Calculations on the gas-phase reaction CoCp(CO) + Si(OH)2(OSiH3)2 → CoH(OSi(OH)(OSiH3)2)Cp(CO) (second reactant: a molecular model of a geminal silanol; surface modeled: silica) with transition-state theory with Eckart tunneling on ωB97M-V//ωB97X-D3(BJ) (remark: not checked against measurements; needs a change of spin, so may be far slower) yield a log₁₀ k_∞ at 100 °C (singlet PES, k_∞ in cm³ molec⁻¹ s⁻¹) of -29.0, a log₁₀ k_∞ at 200 °C (singlet PES, k_∞ in cm³ molec⁻¹ s⁻¹) of -26.6, a log₁₀ k_∞ at 300 °C (singlet PES, k_∞ in cm³ molec⁻¹ s⁻¹) of -25.0 and a log₁₀ k_∞ at 400 °C (singlet PES, k_∞ in cm³ molec⁻¹ s⁻¹) of -23.9.

Calculations on a freestanding 0.43-nm-thick (100)-oriented thin film of Mo2N (space group I41/amd) (2 atomic layers) with r2SCAN meta-GGA (remark: this method missed its lab check on elements' work functions) yield a WF of 4.06 eV.

Calculations on gaseous TaF3Cl2 (name: dichlorotrifluorotantalum) with CCSD(T)//ωB97X-D3(BJ) (remark: not checked against measurements) yield a VIE of 12.73 eV, a first adiabatic ionization energy of 11.04 eV, an EA (vertical) of 1.16 eV, an electron affinity E(optimized neutral) − E(optimized anion) of 1.95 eV and a first VDE of the corresponding monoanion of 2.54 eV.

Calculations on a Li-for-Zn substitution (Li_Zn) in InGaZnO4 (space group P2/m) (Ga and Zn ordered in rows, charge -1, atom: Ga with 5 O at 1.87 to 2.05 Å, 3.1 Å from the defect) with r²SCAN ΔSCF (remark: such values missed their lab check, which had only other elements) yield a ΔBE(Ga 2p) vs. defect-free bulk of -0.48 eV, a Ga 2p BE shift due to initial-state effects, relative to the perfect lattice of -0.49 eV and a ΔE_B(Ga 2p) due to final-state effects (vs. the pristine host) of 0.01 eV.

Calculations on perovskite SrTiO3 with 1 La for Sr and 1 Al for Ti in 4 formula units (lowest arrangement found, (001) film clamped to the lattice of SrRuO3, space group P1, pseudocubic axes a ≤ b, single domain at 0 K and fixed strain) with DFT-LDA (remark: the same calculation in r2SCAN+rVV10 missed its lab check; for one orientation of the dopants; the cell is polar, so this may be a frozen ferroelectric's response; r2SCAN+rVV10 missed a lab check of how strain shifts anatase's soft mode; omits the quantum motion that keeps real SrTiO3 non-polar) yield a through-thickness polarization induced by a 1 MV/cm field (polarity with the stronger response) of 4.63 μC cm⁻² and a stored energy density at an out-of-plane field of 1 MV/cm in the softer direction of 2.32 J/cm³.

With LAK on r²SCAN geometries, we obtain for an O atom (bonded to 1 In and 3 Zn; 2.53 Å from the defect) at interstitial H (charge -1; as H on metal; nearest metals Zn at 1.7 Å, Zn at 1.7 Å, Zn at 1.8 Å, Zn at 2.8 Å and In at 3.2 Å) in amorphous In-Zn oxide (In:Zn = 1:2) (remark: such values missed their lab check; a learned potential made the glass; it may ionize in a larger cell; usually not the lowest form at this charge) a C_Q(¹⁷O) of 2.51 MHz.

With r²SCAN+rVV10, we obtain for In-doped wurtzite GaN with In on 33.3% of cation sites ((0001) film at +1% biaxial strain, one quasi-random Ga32In16N48 cell, uniform polarization reversal through the layered hexagonal structure) (remark: this method missed its lab check; real films switch at far lower fields) an intrinsic coercive field from the maximum slope of the switching path, forward of 37.1 MV/cm and an intrinsic coercive field from the maximum slope of the switching path, backward of 37.7 MV/cm.

Calculations on an interstitial O2 molecule in amorphous In-Ga-Zn oxide (In:Ga:Zn = 2:1:3) (at a site beside a void where it rests at charge 0 as a triplet O2 molecule, with O bonded to no metal, and O bonded to Zn at 2.19 Å) with HSE06 (relaxed in HSE06) (remark: a learned potential made the glass; not checked against measurements, and a related check on crystals missed; one site in one model) yield an effective U of the defect of 0.39 eV.